DFT results

Compound  System  Theory  Remark  Shortest C-O distance from the solute [Å]  Bader charge of the C solute [e]  Voronoi volume of the C solute [Å³]
C at the coincidence interface of Rh(111) with O-terminated α-quartz SiO2(0001)  most stable site, one solute atom per 0.81 nm², matched at 13:4 surface cells, rotated by 13.9°, SiO2 strained by -1.5% and -1.5%  r2SCAN meta-GGA  an idealized interface, with no sites tried inside the SiO2  1.29  0.46  9.0